glassy InGaZnO4, Ga atom (bonded to 5 O at 1.85 to 2.19 Å), melt-quench model no. 1, without defects; HSE06 on r2SCAN geometries (remark: such values missed their lab check; a learned potential made the glass); quadrupole coupling C_Q of ⁷¹Ga: -9.1 MHz
amorphous Ga2O3, Ga atom (bonded to 6 O at 1.91 to 2.25 Å), defect-free, quenched sample 2; r2SCAN (remark: such values missed their lab check; a learned potential made the glass); quadrupole coupling C_Q of ⁷¹Ga: 17.2 MHz; field-gradient asymmetry η: 0.55
amorphous InGaZnO_x (In/Ga/Zn molar ratio 1/3/6), Ga atom (bonded to 4 O; 3.53 Å from the defect) at an O vacancy (charge 0; the missing O was bonded to 1 In, 1 Ga and 2 Zn; nearest metals Ga at 1.7 Å, Zn at 1.7 Å, Zn at 1.9 Å, In at 2.8 Å and Ga at 3.5 Å); LAK on r2SCAN geometries (remark: such values missed their lab check; a learned potential made the glass); quadrupole coupling C_Q of ⁷¹Ga: 20.7 MHz